DFT results

decomposition of adsorbed SiH3N(C(CH3)(NCH3))(CH3) to adsorbed N,N'-dimethylacetamidinate and adsorbed SiH3 over Ru(10-15), Me-amd: N,N'-dimethylacetamidinate
functional: rev-vdW-DF2
remark: this method missed its lab check; it probably has a faster way to split; further bonds break past the saddle
forward barrier Ea,fwd, referenced to the adsorbed reactant: 0.88 eV
apparent activation barrier, referenced to the gas-phase reactant: -3.82 eV

elementary step CH2NCC* → CH2* + CCN* on NiSi(111) with mixed Ni/Si termination
functional: RPBE//rev-vdW-DF2
forward barrier Ea,fwd, referenced to the adsorbed reactant: 0.89 eV